First-principles data

compound, functional, modulus of elasticity in shear [GPa], Young's modulus E [GPa], Poisson's coefficient ν, mass density [g cm⁻³], bulk modulus (K) [GPa], A^U, lab value
L12 yttrium trialuminide, r2SCAN meta-GGA, 70.5, 165, 0.17, 3.69, 82.4, 0.00, YAl3 (phase not stated): density 3.613 g/cm³ (X-ray density)